First-principles data

crystal; space group; case; theory; E(ε) − E(0) [meV/atom]; ⟨σ∥⟩ (tension positive) [GPa]
stannite Cu2ZnSiTe4; #121; under biaxial strain of +3% in the (110) plane, other dimensions fixed; DFT (r2SCAN); 18.44; 3.494